Simulation summary

Within first-order quasi-harmonic phonons in HSE06 (with r²SCAN's k-mesh correction), cubic Laves phase Al2La is found to have a mean atomic volume at 300 K from the HSE06 hybrid functional with lattice vibrations included of 22.81 Å^3/atom and an absolute ratio of negative- to positive-Grüneisen mode contributions to thermal expansion at 300 K (HSE06) of 0.00 %.